Calculated properties

formula	space group	system	method	computed lowest direct bandgap [eV]	experiment
HgTeCl	P-1	sheet, 4 layers	HSE06+D3	1.545	-
In2Sb4Te9	Cm	sheet, 1 layer	sX-LDA	0.859	-
scheelite-type CsTcO4	I41/a	-	r2SCAN	4.073	-
BaAgInP2	C2/m	(100) surface, 12.9 Å film	vdW-DF-C09	0.362	-
BaAuSbSe3	P21/m	(010) surface, 4.1 Å film	HISS+SOC	1.127	-
Cu2 Li2 S4 Ti1	I-42m, no. 121	(001) surface plane, 5.6 Å thin film	HISS	3.439	-
O3 Ti1 Zn1	Cmc2_1, no. 36	-	r2SCAN+rVV10	2.846	O3 Ti1 Zn1 (R-3): band gap = 3.06 eV
ordered Si0.5Ge0.5	P-6m2, no. 187	(0001) surface plane, hydrogen-terminated film, 19.3 Å thick	r2SCAN	0.956	-